DFT results

1. orthorhombic LaInO3 (Pnma), (001) surface, ending in 2 O over O, from the bulk band edges: r2SCAN conduction band minimum below the vacuum level 2.3 eV
2. BaAg2SnSe4 (I222), (001) surface, ending in AgSe2 over BaSn, from the bulk band edges: HSE06 conduction band minimum below the vacuum level 4.0 eV
3. ordered CdTe0.2S0.8(1110) surface (I-4m2), outermost layer Cd5TeS4, subsurface Cd5TeS4, from the bulk band edges: HSE06 conduction band minimum below the vacuum level 4.5 eV
4. MnSb2O6(10-11) surface (P-31m), outermost layer O, subsurface O and Sb, from the bulk band edges: r²SCAN+U conduction band minimum below the vacuum level 5.2 eV
5. NdSBr(1 0 0) surface (P21/c), outermost layer Br, subsurface Nd, from the bulk band edges: r²SCAN+rVV10 (remark: 4f levels left out) conduction band minimum below the vacuum level 3.7 eV
6. In2Te3(1 3 0) surface (Imm2), outermost layer In, subsurface Te, from the bulk band edges: HSE06 conduction band minimum below the vacuum level 4.8 eV
7. Ag2GaAlTe4(1 0 1) surface (I-4), outermost layer Ag, subsurface Te, Ag, Te and Ga, from the bulk band edges: r²SCAN+rVV10 conduction band minimum below the vacuum level 3.9 eV
8. CaBiO(PO4) (P-1), (0 0 1) surface plane, outermost layer O, subsurface Bi, from the bulk band edges: HSE06 conduction band minimum below the vacuum level 1.6 eV
9. ordered Hg0.5Cd0.5Se(1 1 0) surface (I-42d), outermost layer HgCdSe2, subsurface HgCdSe2, from the bulk band edges: r²SCAN+rVV10 conduction band minimum below the vacuum level 5.6 eV
10. aphthitalite (K3Na(SO4)2), (10-10) surface plane, outermost layer a half layer of KNa, subsurface 2 O, from the bulk band edges: r2SCAN conduction band minimum below the vacuum level -1.0 eV
11. SbOF3(0 1 0) surface (P-1), outermost layer 2 F, subsurface Sb, from the bulk band edges: HSE06 conduction band minimum below the vacuum level 6.1 eV
12. La2Mn2O3Se2(1 0 3) surface (I4/mmm), outermost layer MnO, subsurface Se, from the bulk band edges: HSE06 conduction band minimum below the vacuum level 2.0 eV
13. marcasite-type RuP2(1 1 0) surface (Pnnm), outermost layer P, subsurface P and 2 Ru, from the bulk band edges: r2SCAN conduction band minimum below the vacuum level 5.0 eV
14. WSb2O6(0 0 1) surface (P-1), outermost layer 4 O, subsurface 4 Sb, from the bulk band edges: r2SCAN conduction band minimum below the vacuum level 5.4 eV
15. YCrSeO6(10-12) surface (P-31c), outermost layer O, subsurface 2 O, O, CrSe and 2 O, from the bulk band edges: r²SCAN+U conduction band minimum below the vacuum level 4.2 eV
16. α-PbO2-type ZnF2(0 0 1) surface, outermost layer F, subsurface Zn, from the bulk band edges: HSE06 conduction band minimum below the vacuum level 3.9 eV